Q: What does DFT (r2SCAN) give for BaCa2LaNi (P4/mmm, tetragonal)?
A: The bulk elastic modulus is 25 GPa.

Task: estimate the DFT (r2SCAN) result for Na2PtH6 (Fm-3m, cubic).
Answer: bulk elastic modulus 26 GPa

Task: estimate the DFT (r2SCAN) result for ScGaO3 (P63/mmc).
Answer: bulk elastic modulus 204 GPa

Q: What does DFT (r2SCAN) give for Hf3Nb2Ga3 (P63/mcm, hexagonal)?
A: The bulk elastic modulus is 147 GPa.

Task: estimate the r2SCAN+U+rVV10 result for vanadyl hydroxide (VO(OH)2) (C2/c, monoclinic).
Answer: bulk elastic modulus 80 GPa

Task: estimate the DFT (r2SCAN) result for Fe3Ni3Pd2 (Pmmm, orthorhombic).
Answer: bulk elastic modulus 188 GPa

Task: estimate the DFT (r2SCAN) result for ζ-CoZn13.
Answer: bulk elastic modulus 103 GPa

Task: estimate the DFT (r2SCAN) result for Zr6MnBi2 (P-62m).
Answer: bulk elastic modulus 99 GPa

Q: What does DFT (r2SCAN) give for Zr2Si2TeS (P4mm, tetragonal)?
A: The bulk elastic modulus is 73 GPa.

Task: estimate the DFT (r2SCAN) result for HfCo4Ga3 (P4/mmm, tetragonal).
Answer: bulk elastic modulus 168 GPa

Task: estimate the r2SCAN+rVV10 result for La8As3Se5 (R-3m, rhombohedral).
Answer: bulk elastic modulus 74 GPa

Q: What does r2SCAN+rVV10 give for CaY4Te5 (I4/m)?
A: The bulk elastic modulus is 63 GPa.

Q: What does DFT (r2SCAN) give for VCrAlC (P63mc, hexagonal)?
A: The bulk elastic modulus is 160 GPa.
Experiment gives VCrAlC (MAX 211, P63/mmc) a bulk modulus of 219 GPa (anvil cell compression).

Q: What does DFT (r2SCAN) give for RhIrCuGe (F-43m, cubic)?
A: The bulk elastic modulus is 245 GPa.

Q: What does r2SCAN+rVV10 give for SrAg2SiSe4 (I222, orthorhombic)?
A: The bulk elastic modulus is 47 GPa.

Q: What does DFT (r2SCAN) give for MgIn8 (I4/mmm)?
A: The bulk elastic modulus is 44 GPa.